| Formula | Space group | Method | Result |
|---|---|---|---|
| KLa(CO3)2 | C2/c | DFT-r2SCAN | effective electron mass at 17° to the a* axis 2.3 m0; electron m* (∥ b) 2.4 m0; effective mass of electrons at an angle of 17° to the crystallographic c axis 43 m0 |
| monoclinic SrCr₄S₇ | No. 4 | DFT-r2SCAN | Cr–S nearest-neighbor distance 2.33 Å; Sr–S nearest-neighbor distance 3.08 Å |
| LiRh3 | Imm2 | DFT-r2SCAN | average QTAIM charge of Li 0.85 e; average QTAIM charge of Rh -0.28 e |
| monoclinic CaRhGe | No. 14 | DFT-r2SCAN | mean atoms-in-molecules (AIM) basin volume for Ca 13.7 Å3; mean atoms-in-molecules (AIM) basin volume for Rh 24.4 Å3; mean atoms-in-molecules (AIM) basin volume for Ge 21.7 Å3 |
| Sc6Cu5Au | Cmmm | DFT-r2SCAN | color coordinate L* 68; a* (CIELAB colour) 9; CIELAB b* 13; chroma C* 16 |
| trigonal NaAgHfF₆ | No. 163 | DFT-r2SCAN | ΔE(VB1–VB2) 0.00 eV |
| Cs3Rb(O2)4 | I-42m | r²SCAN+rVV10 | basal-plane hole effective mass 9.9 m0 |
| monoclinic BaMgB₂O₅ | No. 14 | DFT-HSE06 | computed smallest direct band-gap energy E_g,dir 6.46 eV; computed band gap including spin-orbit coupling 6.46 eV |
| orthorhombic TiNbP | No. 62 | DFT-r2SCAN | heat of formation -1.06 eV atom⁻¹ |
| Ag2ZrF8 | P-3m1 | DFT-r2SCAN | E above hull 124 meV per atom; E_coh per atom 4.12 eV atom⁻¹; density ρ 4.60 g/cm^3 |
| monoclinic Ba₄SbAsI₂ | No. 10 | r²SCAN+rVV10 | V_zz(Sb) 4.75 ×10²¹ V/m²; (V_xx − V_yy)/V_zz at the Sb site 0.34; magnitude of the Sb quadrupole coupling constant 62.4 MHz; max. NQR freq. (Sb) 18.3 MHz; V_zz(As) 3.02 ×10²¹ V/m²; (V_xx − V_yy)/V_zz at the As site 0.39 |
| monoclinic Rb₃PmAc₂Se₆ | No. 12 | r²SCAN+rVV10 | Pm–Se nearest-neighbor distance 2.98 Å; Ac–Se nearest-neighbor distance 3.11 Å; Rb–Se nearest-neighbor distance 3.44 Å |
| Cs3Y3NpSe8 | R-3m | r²SCAN+rVV10 | conduction-band density-of-states effective mass 5.6 m0; effective conduction band density of states (300 K) 3.4e+20 cm⁻³; energy offset of the next same-spin conduction band 0.02 eV; separation between the spin-up and spin-down conduction band minima 0.81 eV; valence-band hole effective mass 1.8 m0; valence-band density-of-states effective mass 1.2 m0 |
| La5AlSn2 | I4/mcm | DFT-r2SCAN | magnitude of the La spin magnetic moment with spin-orbit coupling 0.14 Bohr magnetons; net spin magnetic moment including spin–orbit interaction 1.77 μB per formula unit |
| tetragonal Rb₂YbMgSb₂ | No. 115 | r²SCAN+rVV10 | average QTAIM charge of Rb 0.72 e; average QTAIM charge of Yb 1.28 e; average QTAIM charge of Mg 1.46 e; average QTAIM charge of Sb -2.09 e |
| YFeC2 | Cc | DFT-r2SCAN | ρλ product along the least favorable axis 317 ×10⁻¹⁶ Ω m² |